First-principles data

formula, space group, functional, result
MnTiN2, I41/amd, DFT (r2SCAN), volume 9.6 Å³ per atom
trigonal CMn2, "P-3m1, #164", DFT (r2SCAN), volume 10.4 Å³ per atom
tetragonal CrLaOS, "P4/nmm, #129", DFT (r2SCAN), formation energy -2.32 eV per atom
orthorhombic CMn2O6Se, "Pmn2_1, #31", r2SCANh, band gap by r2SCANh 4.89 eV; excess of the least direct gap over the band gap by r2SCANh 0.00 eV
PtSeS, P3m1, DFT (r2SCAN), formation energy -0.44 eV per atom
tetragonal BeOs2, "I4/mmm, #139", DFT (PBE), net magnetic moment 0.00 μB per atom
rhombohedral La2Rh17, "R-3m, #166", DFT (r2SCAN), largest atomic moment 0.74 μB; magnetisation 0.17 T; size of the spin polarisation at Fermi level 23 %; lead of parallel spins over the best other order 36 meV per magnetic atom
cubic perovskite cesium calcium chloride, "Pm-3m, #221", DFT (r2SCAN), volume 31.6 Å³ per atom
orthorhombic F2GaHO, "Pna2_1, #33", DFT (PBE), theoretical least direct gap 3.39 eV
V2Ir6B, Fm-3m, DFT (r2SCAN), volume 13.4 Å³ per atom
triclinic ReCl4 (rhenium tetrachloride), "P-1, #2", r2SCAN+rVV10, volume 25.6 Å³ per atom
triclinic BaFeLiSe3, "P-1, #2", "the learned potential PET-OMATPES, at its own relaxed structure and not DFT's", "volume in a learned potential, at its own relaxed structure 26.58 Å³ per atom; formation energy in a learned potential, at its own relaxed structures -1.295 eV per atom; energy above rivals in a learned potential, at its own relaxed structures -6 meV per atom"